Calculated properties

V2O5 (space group Cmmm) / DFT (PBE) (remark: doubtful: it includes the strain energy of another functional's geometry) / E_f: -2.09 eV per atom; vs observed: V2O5 (Pmmn): formation enthalpy = -373 kcal/mol (298 K)